Sc₂MgO₄ (space group Imma) | HSE06 | computed band gap: 6.04 eV